Computed values

With B2GP-PLYP-D3(BJ)//ωB97X-D3(BJ), we obtain for the gas-phase dissociation YCl3(NCMe) → YCl3 + MeCN (NCMe: acetonitrile) (remark: not checked against measurements) a bond strength (BDE, 0 K) of 1.42 eV.

With r2SCAN-D4//ωB97X-D3(BJ), we obtain for the gas-phase dissociation Si(NHtBu)2 → Si(NHtBu) + NHtBu (remark: not checked against measurements) a bond strength (BDE, 0 K) of 3.70 eV.

With r2SCAN-D4//ωB97X-D3(BJ), we obtain for the gas-phase dissociation In(allyl)3 → In(allyl)2 + allyl (remark: not checked against measurements) a bond strength (BDE, 0 K) of 1.52 eV.

With B2GP-PLYP-D3(BJ)//ωB97X-D3(BJ), we obtain for F atom loss from gaseous CF3CO to form CF2CO (parent molecule: trifluoroacetyl radical) (remark: not checked against measurements) a bond strength (BDE, 0 K) of 3.80 eV.

Calculations on the gas-phase dissociation GeMe3(NMe2) → GeMe3 + NMe2 with PBE0-D3(BJ)//ωB97X-D3(BJ) (remark: not checked against measurements) yield a bond strength (BDE, 0 K) of 3.08 eV.

With ωB97M-V//ωB97X-D3(BJ), we obtain for I atom loss from gaseous CoI(CO) to form Co(CO) (remark: not checked against measurements; spin-contaminated) a bond strength (BDE, 0 K) of 3.47 eV.

Calculations on the gas-phase dissociation AlMe(NH2)2 → Al(NH2)2 + CH3 with r2SCAN-D4//ωB97X-D3(BJ) (remark: not checked against measurements) yield a bond strength (BDE, 0 K) of 3.35 eV.

With ωB97M-V//ωB97X-D3(BJ), we obtain for the gas-phase dissociation Ru(CO)4(SMe2) → Ru(CO)4 + Me2S (remark: not checked against measurements) a bond strength (BDE, 0 K) of 1.06 eV.

Calculations on the gas-phase dissociation IrO(OH) → IrO + OH with PBE0-D3(BJ)//ωB97X-D3(BJ) (remark: not checked against measurements; a ground state's spin is unsure) yield a bond strength (BDE, 0 K) of 4.31 eV.

Calculations on the gas-phase dissociation GaMe(iPr) → GaMe + iPr with PBE0-D3(BJ)//ωB97X-D3(BJ) (remark: not checked against measurements) yield a bond strength (BDE, 0 K) of 1.02 eV.

With r2SCAN-D4//ωB97X-D3(BJ), we obtain for the gas-phase dissociation n-C3F7OCF=CF2 → CF2CFOCF2CF2 + CF3 (parent molecule: perfluoro(propyl vinyl ether)) (remark: not checked against measurements) a bond strength (BDE, 0 K) of 3.59 eV.

Calculations on the gas-phase dissociation GaMe2(tBu) → GaMe2 + tBu with B2GP-PLYP-D3(BJ)//ωB97X-D3(BJ) (remark: not checked against measurements) yield a bond strength (BDE, 0 K) of 2.74 eV.